First-principles data

| crystal | space group | case | theory | remark | result |
|---|---|---|---|---|---|
| non-crystalline Al2O3 with 7.2 surface OH groups per square nanometer | - | reaction Mo(CO)6 → Mo(CO)5* + CO at a full inhibitor layer of CF3COOH (bound by CF3COOH + OH* → C2O2F3* + H2O; 3.6 per nm²), less one molecule per cell,, 1.11 nm² cell, gas at 10 Pa | transition-state theory on HSE06-D3(BJ)//r2SCAN+rVV10 | not checked against measurements; one patch of a glass that a learned potential made; the slab has a lower form; with estimated vibrations | log10 of the net rate per site in s⁻¹, ignoring competing reactions (150 °C) -9.0; log10 of the net rate per site in s⁻¹, ignoring competing reactions (250 °C) -7.2; log10 of the net rate per site in s⁻¹, ignoring competing reactions (350 °C) -6.0 |
| gaseous RuMeCl | - | name: chloro(methyl)ruthenium | ωB97M-V//ωB97X-D3(BJ) | a ground state's spin is unsure | C 2p share of the orbital emptied by vertical ionization 46 %; Ru 5s share of the orbital emptied by vertical ionization 24 %; Ru 4d share of the orbital emptied by vertical ionization 21 %; share of the orbital emptied by vertical ionization that lies outside the free atoms' occupied shells 5 %; root-mean-square radius of the orbital emptied by vertical ionization 1.6 Å |
| reaction MoCp(NH)* → Mo(NH)* + (Cp)* on Mo/N-terminated β-Mo2N(001) | - | - | optB88-vdW//rev-vdW-DF2 | this method puts whole depositions too far uphill; the program warned about an electronic state | reaction energy (each species adsorbed separately) 1.32 eV |
| the reaction H2* + O* → OH* + H* on W(110) | - | - | harmonic transition-state theory on optB88-vdW//rev-vdW-DF2 | the same calculation in rev-vdW-DF2 missed its lab check on barriers | log10 of the forward rate constant in s⁻¹ (200 °C, per site at unit coverages) 1.9; log10 of the forward rate constant in s⁻¹ (300 °C, per site at unit coverages) 3.8; log10 of the forward rate constant in s⁻¹ (400 °C, per site at unit coverages) 5.1; log10 of the backward rate constant in s⁻¹ (300 °C, per site at unit coverages) 7.4 |
| β-Si3N4(0001) functionalized with NH2 at 6.0/nm² and NH at 6.0/nm² | - | band of the symmetric C-H stretch of CH3 bonded to O (3 modes per cell) at the reacting site after the step N-H* + Hf(OMe)4 → N-Hf(OMe)3* + MeOH, 1.5 nm² cell | rev-vdW-DF2 | not checked against measurements; the product may have lower forms | infrared intensity (per cell, field normal to the surface) 97 km/mol |
| [Zr(C6H6O7)(H2O)5]2+ (solvent: water) | - | square antiprismatic, singlet, ligand bound by 1 alcohol O and 2 carboxyl O, protonated at carboxyl O ×2; ligand, in any protonation state: citrate | ωB97M-V/SMD//B3LYP-D4 with 12 explicit outer waters | - | total intrinsic atomic orbital charge on the outer waters 0.72 e |
| electron-impact dissociative attachment of VO2Cl gas forming VOCl and O⁻ | - | - | r2SCAN-D4//ωB97X-D3(BJ) | not checked against measurements | thermochemical threshold energy at 0 K 4.52 eV |
| Nb1 P1 Rh1 | Pnma | r2SCAN structure, axes b < a < c | LAK | - | ballistic conductance per area (across the (001) plane) 0.432 ×10¹⁵ S/m²; ballistic conductance per area (across the (100) plane) 0.439 ×10¹⁵ S/m²; ballistic conductance per area (across the (010) plane) 0.511 ×10¹⁵ S/m²; ballistic conductance per area (across the (110) plane) 0.487 ×10¹⁵ S/m²; ballistic conductance per area (across the (101) plane) 0.433 ×10¹⁵ S/m²; ballistic conductance per area (across the (011) plane) 0.495 ×10¹⁵ S/m² |